Within PBEsol+D3(BJ), an Al4GaP5(100) slab in I-4 (13.1 Å thick layer) is found to have an EA of 4.75 eV.